Calculated properties

## VCu2 [I4/mmm], (103) surface
r2SCAN results
γ_surf: 1.90 J/m^2

## orthorhombic hafnium zirconium nickel silicide Hf2ZrNi4Si4 [Immm], native silicon interstitial
r2SCAN results
remark: with the framework broken
E_bind (single Si interstitial): -2.63 eV

## Ho2NiSi3 [Fmmm], (012) surface, no spin
r2SCAN results
work function Φ: 3.94 eV

## tetragonal strontium lead copper oxide Sr7PbCu8O16 [I4/mmm]
r2SCAN+U results
maximum local moment m_max: 0.54 μB
spontaneous magnetization: 0.00 T
FM stabilisation energy against the most favourable competing order: -132.3 meV per magnetic atom

## Ag2CdSiS4 [Pc]
HSE06 results
E_f: -0.58 eV/atom

## tetragonal intermetallic Li2Mg2Ag5 [I4/mmm], (001) facet
r2SCAN results
γ_surf: 0.86 J/m^2

## monoclinic Y2Fe2Si2B [C2/m]
r2SCAN results
bulk modulus: 101 GPa

## CaPd3Bi2 [C2/m], (201) surface
the study of adsorption in HSE06 (starting from r2SCAN's structures) results
S adsorption energy (HSE06): -1.03 eV

## orthorhombic ytterbium chloride YbCl2 [Pbca]
r2SCAN results
bulk modulus: 37 GPa

## gamma-BaAlF5
r2SCAN results
largest {hkl} Wulff area fraction: 19 %

## cubic cadmium zinc selenide CdZn3Se4 [P-43m], chlorine in an interstitial position
the study of a defect (r2SCAN, against HSE06's band edges) results
formation energy of the defect with the Fermi level at mid-gap, under growth conditions that favour it: 2.52 eV
formation energy of the interstitial with the Fermi level at midgap, referenced to the pure element: 1.22 eV

## MgMnO3 ilmenite, neutral manganese vacancy defect
r2SCAN+rVV10 results
change in total supercell magnetisation on introducing a vacancy: 0.90 μB